DFT results

optB88-vdW on rev-vdW-DF2 geometries predicts that an ordered monolayer of the phosphonic acid C8H19O3P (R-PO(OH)2 → RPO3H* + ½ H2, R = octyl) on bare Au(111) (3.43 molecules per nm², 1 per cell) (remark: not checked against measurements; noisy by about 0.05 eV; without the herringbone reconstruction) has a Φ<sub>bare</sub> of 5.48 eV.

HSE predicts that a Na-on-Si substitution (NaSi) in 3C-SiC (remark: a further charge may be stable) has a most positive stable charge state of 0.00 e.

detailed balance with unit sticking on optB88-vdW//rev-vdW-DF2 gives Al(acac)(CH3)2 adsorbed on Mo(321) (acac: acetylacetonate) (remark: the same calculation in rev-vdW-DF2 missed its lab check on binding energies; some starts fell apart, so it may be short-lived) a log10 of the desorption rate constant in s⁻¹ at 200 °C of -16.6, a log10 of the desorption rate constant in s⁻¹ at 300 °C of -10.2 and a log10 of the desorption rate constant in s⁻¹ at 400 °C of -5.7.

r2SCAN+rVV10 predicts that a supported Ag_5 cluster on bare GaN(10-10) (prior to any reaction with the substrate) (remark: this method missed its lab check) has an energy of the heaped or upright form less the flat-lying form of 0.27 eV.